amorphous HfO2 on an amorphous InGaZn4O7 substrate, O vacancy (charge +2; 0.6 Å into the amorphous InGaZn4O7 from the interface; nearest its centre are O at 2.0 Å, O at 2.3 Å and Hf at 2.4 Å) in a stack | PBEsol on HSE06 geometries (remark: atoms' shifts narrowly missed their lab check; one small model of the interface; includes a wider rearrangement of the stack) | O 1s ΔBE due to the defect (initial state, single atom, r = 3.3 Å from the defect centre) 0.32 eV | Zn 2p ΔBE due to the defect (initial state, single atom, r = 3.4 Å from the defect centre) 0.43 eV | Zn 2p ΔBE due to the defect (initial state, single atom, r = 3.5 Å from the defect centre) 0.25 eV | O 1s ΔBE due to the defect (initial state, single atom, r = 3.5 Å from the defect centre) 0.34 eV | O 1s ΔBE due to the defect (initial state, single atom, r = 3.6 Å from the defect centre) 0.17 eV
HfO2/SiO2 on Si(001), interstitial O (charge -2; 3.1 Å into the amorphous SiO2 from the SiO2/HfO2 interface nearest the channel's upper face; nearest its centre are O at 0.0 Å, Si at 1.6 Å and Si at 1.6 Å) in a stack | PBEsol on HSE06 geometries (remark: atoms' shifts narrowly missed their lab check; one small model of the interface; includes a wider rearrangement of the stack; atoms move off their sites) | defect-induced initial-state O 1s binding-energy shift for one atom 4.2 Å from the defect center (higher-valued of 2 site types at that distance) 0.24 eV | Si 2p ΔBE due to the defect (initial state, single atom, r = 4.2 Å from the defect centre) -0.05 eV
SiO2-capped Si0.75Ge0.25(001) pseudomorphically strained to silicon, interstitial H (charge 0; spin moment 1 μB; 0.6 Å into the amorphous SiO2 from the interface; nearest its centre are H at 0.0 Å, Si at 1.5 Å and O at 2.5 Å) in a stack | PBEsol on HSE06 geometries (remark: atoms' shifts narrowly missed their lab check; one small model of the interface; the alloy is an ordered stand-in; includes a wider rearrangement of the stack) | O 1s ΔBE due to the defect (initial state, single atom, r = 3.6 Å from the defect centre) 0.03 eV | Si 2p ΔBE due to the defect (initial state, single atom, r = 3.6 Å from the defect centre) 0.09 eV
single-layer MoS2 with an amorphous Al2O3 overlayer, O dangling bond (backed by two Al) (charge -1; 1.6 Å into the amorphous Al2O3 from the interface; nearest its centre are O at 0.0 Å, Al at 1.7 Å and Al at 1.7 Å) in a stack | PBEsol on HSE06+D3(BJ) geometries (remark: atoms' shifts narrowly missed their lab check; one small model of the interface) | O 1s ΔBE due to the defect (initial state, single atom, r = 0.0 Å from the defect centre) -3.33 eV | defect-induced initial-state Al 2p binding-energy shift averaged over 2 atoms 1.7 Å from the defect center -1.29 eV | O 1s ΔBE due to the defect (initial state, single atom, r = 2.7 Å from the defect centre) -0.87 eV | O 1s ΔBE due to the defect (initial state, single atom, r = 2.8 Å from the defect centre) -0.63 eV | O 1s ΔBE due to the defect (initial state, single atom, r = 2.9 Å from the defect centre) -0.55 eV | O 1s ΔBE due to the defect (initial state, single atom, r = 3.0 Å from the defect centre) -0.54 eV
amorphous ZrO2 on an amorphous Al2O3 substrate, O vacancy (charge +1; spin moment 1 μB; 0.1 Å into the amorphous Al2O3 from the interface; nearest its centre are O at 0.3 Å, Al at 1.8 Å and Zr at 2.1 Å) in a stack | PBEsol on HSE06 geometries (remark: atoms' shifts narrowly missed their lab check; one small model of the interface; atoms move off their sites; the defect has rebonded away from its first site) | defect-induced ΔEB(O 1s) (initial state, one atom 2.9 Å from the defect center, lower of 2 distinct values there) 0.36 eV | defect-induced initial-state O 1s binding-energy shift for one atom 2.9 Å from the defect center (higher-valued of 2 site types at that distance) 0.54 eV | O 1s ΔBE due to the defect (initial state, single atom, r = 3.0 Å from the defect centre) 0.30 eV | defect-induced O 1s BE shift without final-state effects (one atom 3.1 Å from the defect center, 3rd highest signed value of the 3 site types there) 0.16 eV | initial-state contribution to the defect-induced O 1s binding-energy shift ΔEB of an individual atom 3.1 Å from the defect center (algebraically 2nd highest of 3 distinct shifts at that distance) 0.40 eV | initial-state ΔBE(O 1s) due to the defect (single atom, highest ΔBE of 3 site types 3.1 Å from defect center) 0.48 eV
TaN(001)/a-Al2O3/TaN(001) (+4.8 O/nm²), Si on Al's site (2.9 Å into the amorphous Al2O3 from the electrode's outer plane; nearest its centre are Si at 0.0 Å, O at 1.6 Å and O at 1.6 Å) in a stack | PBEsol on r2SCAN geometries (remark: atoms' shifts narrowly missed their lab check; one small model of the interface; the stack has a lower, rebuilt form) | defect-induced ΔEB(O 1s) (initial state, one atom 1.6 Å from the defect center, lower of 2 distinct values there) 0.28 eV | defect-induced initial-state O 1s binding-energy shift for one atom 1.6 Å from the defect center (higher-valued of 2 site types at that distance) 0.39 eV | defect-induced ΔEB(O 1s) (initial state, one atom 1.7 Å from the defect center, lower of 2 distinct values there) 0.67 eV | defect-induced initial-state O 1s binding-energy shift for one atom 1.7 Å from the defect center (higher-valued of 2 site types at that distance) 0.85 eV | N 1s ΔBE due to the defect (initial state, single atom, r = 3.0 Å from the defect centre) -0.08 eV | defect-induced ΔEB(Al 2p) (initial state, one atom 3.1 Å from the defect center, lower of 2 distinct values there) 0.19 eV
SiO2 on 4H-SiC(11-20), C vacancy (charge 0; 2.2 Å into the 4H-SiC from the interface; nearest its centre are O at 0.4 Å, Si at 1.9 Å and Si at 1.9 Å) in a stack | PBEsol on HSE06 geometries (remark: atoms' shifts narrowly missed their lab check; one small model of the interface; atoms move off their sites) | O 1s ΔBE due to the defect (initial state, single atom, r = 0.4 Å from the defect centre) 2.06 eV | defect-induced initial-state Si 2p binding-energy shift averaged over 2 atoms 1.9 Å from the defect center 0.91 eV | Si 2p ΔBE due to the defect (initial state, single atom, r = 2.0 Å from the defect centre) 0.77 eV | Si 2p ΔBE due to the defect (initial state, single atom, r = 2.6 Å from the defect centre) -0.66 eV | defect-induced ΔEB(C 1s) (initial state, one atom 2.9 Å from the defect center, lower of 2 distinct values there) -3.26 eV | mean initial-state C 1s core-electron binding energy shift (ΔCEBE) induced by the defect on 2 atoms lying 2.9 Å from its centre, the higher in value of 2 classes at that radius 0.39 eV
amorphous Al2O3 on an amorphous InGa3Zn2O8 substrate, Ga vacancy with added H (charge -2; 1.6 Å into the amorphous InGa3Zn2O8 from the interface; nearest its centre are O at 1.0 Å, Zn at 1.3 Å and H at 1.3 Å) in a stack | PBEsol on HSE06 geometries (remark: atoms' shifts narrowly missed their lab check; one small model of the interface; includes a wider rearrangement of the stack; atoms move off their sites) | O 1s ΔBE due to the defect (initial state, single atom, r = 1.0 Å from the defect centre) 0.03 eV | Zn 2p ΔBE due to the defect (initial state, single atom, r = 1.3 Å from the defect centre) -1.36 eV | O 1s ΔBE due to the defect (initial state, single atom, r = 2.3 Å from the defect centre) -1.06 eV | O 1s ΔBE due to the defect (initial state, single atom, r = 2.5 Å from the defect centre) -1.50 eV | O 1s ΔBE due to the defect (initial state, single atom, r = 2.7 Å from the defect centre) -0.86 eV | Ga 2p ΔBE due to the defect (initial state, single atom, r = 2.8 Å from the defect centre) -0.18 eV
amorphous HfO2 on an amorphous InGaZnO4 substrate, Sn on Ga's site (charge +1; 3.3 Å into the amorphous InGaZnO4 from the interface; nearest its centre are Sn at 0.0 Å, O at 2.0 Å and O at 2.0 Å) in a stack | PBEsol on HSE06 geometries (remark: atoms' shifts narrowly missed their lab check; one small model of the interface; includes a wider rearrangement of the stack) | defect-induced ΔEB(O 1s) (initial state, one atom 2.0 Å from the defect center, lower of 2 distinct values there) 0.00 eV | defect-induced initial-state O 1s binding-energy shift for one atom 2.0 Å from the defect center (higher-valued of 2 site types at that distance) 0.49 eV | defect-induced O 1s BE shift without final-state effects (one atom 2.1 Å from the defect center, 3rd highest signed value of the 3 site types there) 0.21 eV | initial-state contribution to the defect-induced O 1s binding-energy shift ΔEB of an individual atom 2.1 Å from the defect center (algebraically 2nd highest of 3 distinct shifts at that distance) 0.44 eV | initial-state ΔBE(O 1s) due to the defect (single atom, highest ΔBE of 3 site types 2.1 Å from defect center) 0.97 eV | O 1s ΔBE due to the defect (initial state, single atom, r = 2.2 Å from the defect centre) -0.26 eV
relaxed Si0.25Ge0.75(001) capped with SiO2, Ge dangling bond (backed by two Ge and one Si) with added F (charge 0; 0.2 Å into the amorphous SiO2 from the interface; nearest its centre are F at 0.9 Å, Ge at 0.9 Å and Si at 2.8 Å) in a stack | PBEsol on HSE06 geometries (remark: atoms' shifts narrowly missed their lab check; one small model of the interface; the alloy is an ordered stand-in) | O 1s ΔBE due to the defect (initial state, single atom, r = 3.5 Å from the defect centre) -0.14 eV | O 1s ΔBE due to the defect (initial state, single atom, r = 3.7 Å from the defect centre) -0.03 eV | defect-induced initial-state O 1s binding-energy shift averaged over 2 atoms 3.8 Å from the defect center 0.04 eV | Si 2p ΔBE due to the defect (initial state, single atom, r = 3.8 Å from the defect centre) -0.07 eV | Si 2p ΔBE due to the defect (initial state, single atom, r = 3.9 Å from the defect centre) 0.00 eV | O 1s ΔBE due to the defect (initial state, single atom, r = 4.0 Å from the defect centre) -0.03 eV
amorphous HfO2 on an amorphous In3GaZn2O8 substrate, Al on In's site with added H (charge +1; 0.6 Å into the amorphous In3GaZn2O8 from the interface; nearest its centre are O at 1.1 Å, Al at 1.3 Å and H at 1.3 Å) in a stack | PBEsol on HSE06 geometries (remark: atoms' shifts narrowly missed their lab check; one small model of the interface) | O 1s ΔBE due to the defect (initial state, single atom, r = 2.8 Å from the defect centre) -0.32 eV | Zn 2p ΔBE due to the defect (initial state, single atom, r = 2.8 Å from the defect centre) 0.08 eV | O 1s ΔBE due to the defect (initial state, single atom, r = 3.1 Å from the defect centre) 0.07 eV | Hf 4f ΔBE due to the defect (initial state, single atom, r = 3.2 Å from the defect centre) 0.31 eV | O 1s ΔBE due to the defect (initial state, single atom, r = 3.3 Å from the defect centre) 0.20 eV | O 1s ΔBE due to the defect (initial state, single atom, r = 3.5 Å from the defect centre) 0.13 eV
film of ZrO2 on SiO2-covered Si(001), interstitial H (charge -1; 2.7 Å into the amorphous SiO2 from the SiO2/ZrO2 interface nearest the channel's upper face; nearest its centre are H at 0.0 Å, Zr at 1.8 Å and O at 2.7 Å) in a stack | PBEsol on HSE06 geometries (remark: atoms' shifts narrowly missed their lab check; one small model of the interface) | O 1s ΔBE due to the defect (initial state, single atom, r = 4.1 Å from the defect centre) -0.06 eV | O 1s ΔBE due to the defect (initial state, single atom, r = 4.2 Å from the defect centre) -0.06 eV
HfO2/SiO2 on strained Si0.75Ge0.25(001) lattice-matched in plane to Si, Si dangling bond (backed by one Ge, one O and one Si) with added S (charge +1; at the Si0.75Ge0.25/SiO2 interface at the channel's upper face; nearest its centre are S at 1.0 Å, Si at 1.0 Å and O at 2.3 Å) in a stack | PBEsol on HSE06 geometries (remark: atoms' shifts narrowly missed their lab check; one small model of the interface; the alloy is an ordered stand-in; the defect has rebonded away from its first site) | O 1s ΔBE due to the defect (initial state, single atom, r = 3.9 Å from the defect centre) 0.12 eV | Si 2p ΔBE due to the defect (initial state, single atom, r = 4.0 Å from the defect centre) 0.07 eV | Si 2p ΔBE due to the defect (initial state, single atom, r = 4.1 Å from the defect centre) 0.13 eV | O 1s ΔBE due to the defect (initial state, single atom, r = 4.1 Å from the defect centre) 0.54 eV | Si 2p ΔBE due to the defect (initial state, single atom, r = 4.3 Å from the defect centre) 0.06 eV
Hf0.5Zr0.5O2 (orthorhombic, (100) orientation) on SiO2 (amorphous), O vacancy (charge +2; 0.4 Å into the orthorhombic Hf0.5Zr0.5O2 from the interface; nearest its centre are O at 2.2 Å, O at 2.3 Å and O at 2.3 Å) in a stack | PBEsol on HSE06 geometries (remark: atoms' shifts narrowly missed their lab check; one small model of the interface; the alloy is an ordered stand-in) | O 1s ΔBE due to the defect (initial state, single atom, r = 3.5 Å from the defect centre) 0.38 eV | Si 2p ΔBE due to the defect (initial state, single atom, r = 3.5 Å from the defect centre) 0.38 eV | O 1s ΔBE due to the defect (initial state, single atom, r = 3.6 Å from the defect centre) 0.27 eV | O 1s ΔBE due to the defect (initial state, single atom, r = 3.7 Å from the defect centre) 0.34 eV | Si 2p ΔBE due to the defect (initial state, single atom, r = 3.8 Å from the defect centre) 0.43 eV
amorphous Al2O3 on an amorphous InGaZnO4 substrate, O vacancy with 2 N in place of 2 O beside it (charge +3; spin moment 1 μB; 0.5 Å into the amorphous Al2O3 from the interface; nearest its centre are N at 0.7 Å, N at 1.1 Å and Al at 2.0 Å) in a stack | PBEsol on HSE06 geometries (remark: atoms' shifts narrowly missed their lab check; one small model of the interface; includes a wider rearrangement of the stack; an unsure alignment; atoms move off their sites) | O 1s ΔBE due to the defect (initial state, single atom, r = 2.9 Å from the defect centre) 0.44 eV | Al 2p ΔBE due to the defect (initial state, single atom, r = 2.9 Å from the defect centre) 0.65 eV | Al 2p ΔBE due to the defect (initial state, single atom, r = 3.0 Å from the defect centre) 0.32 eV | O 1s ΔBE due to the defect (initial state, single atom, r = 3.1 Å from the defect centre) 0.18 eV | defect-induced ΔEB(O 1s) (initial state, one atom 3.2 Å from the defect center, lower of 2 distinct values there) 0.61 eV | defect-induced initial-state O 1s binding-energy shift for one atom 3.2 Å from the defect center (higher-valued of 2 site types at that distance) 0.68 eV
single-layer WS2 with an amorphous HfO2 overlayer, O vacancy (charge 0; 3.2 Å into the amorphous HfO2 from the interface; nearest its centre are Hf at 1.9 Å, Hf at 1.9 Å and Hf at 2.4 Å) in a stack | PBEsol on HSE06+D3(BJ) geometries (remark: atoms' shifts narrowly missed their lab check; one small model of the interface) | O 1s ΔBE due to the defect (initial state, single atom, r = 2.8 Å from the defect centre) 0.11 eV | defect-induced initial-state O 1s binding-energy shift averaged over 2 atoms 2.9 Å from the defect center 0.11 eV | Hf 4f ΔBE due to the defect (initial state, single atom, r = 3.1 Å from the defect centre) 0.04 eV | O 1s ΔBE due to the defect (initial state, single atom, r = 3.1 Å from the defect centre) 0.11 eV | O 1s ΔBE due to the defect (initial state, single atom, r = 3.2 Å from the defect centre) 0.07 eV | defect-induced initial-state O 1s binding-energy shift averaged over 3 atoms 3.3 Å from the defect center 0.06 eV